Simulation summary

With HSE06, we obtain for Rh in an interstitial position in α-aluminum(III) oxide (R-3c) (charge +2, spin 1/2, about Ci symmetry, nucleus: O with 4 Al at 1.88 to 2.08 Å and 1 Rh at 2.16 Å, 2.16 Å from the atom with the most spin, mean of 2 alike) a net p spin on the atom (in its PAW sphere) of 0.099 electrons.
Calculations on Lu incorporated on the Hf sublattice in o-hafnium(IV) oxide (Pca2_1) (charge +1, spin 1, about C1 symmetry, nucleus: O with 2 Hf at 2.12 to 2.16 Å, 1 Lu at 2.35 Å and 1 O at 2.36 Å, with the most spin) with HSE06 (remark: a lower, rearranged state exists; the electron may be partly the host's own) yield a net p spin on the atom (in its PAW sphere) of 0.534 electrons.
Calculations on Mn incorporated on the La sublattice in A-type lanthanum sesquioxide (charge 0, spin 2, about C1 symmetry, nucleus: O with 3 La at 2.28 to 2.34 Å, 3.15 Å from the atom with the most spin) with HSE06 yield a net p spin on the atom (in its PAW sphere) of 0.010 electrons.
With HSE06, we obtain for Mo incorporated on the Ga sublattice in beta-gallium sesquioxide (charge +1, spin 1, on the Ga site with 6 O at a mean 2.00 Å, about C1 symmetry, nucleus: O with 2 Ga at 1.84 to 1.96 Å and 1 Mo at 2.03 Å, 2.03 Å from the atom with the most spin) a net p spin on the atom (in its PAW sphere) of 0.041 electrons.
Calculations on Ti incorporated on the Al sublattice next to H in an interstitial position in wurtzite aluminium nitride (charge -1, spin 1/2, about Cs symmetry, nucleus: N with 3 Al at 1.85 to 1.86 Å and 1 Ti at 2.13 Å, 2.13 Å from the atom with the most spin) with HSE06 yield a net p spin on the atom (in its PAW sphere) of 0.003 electrons.
With HSE06, we obtain for Ge on Zr's site next to Sr on Zr's site in monoclinic ZrO2 (P21/c) (charge -1, spin 1/2, about C1 symmetry, nucleus: O with 3 Zr at 2.06 to 2.14 Å, 2.71 Å from the atom with the most spin) (remark: this charge is never the stable one) a net p spin on the atom (in its PAW sphere) of 0.015 electrons.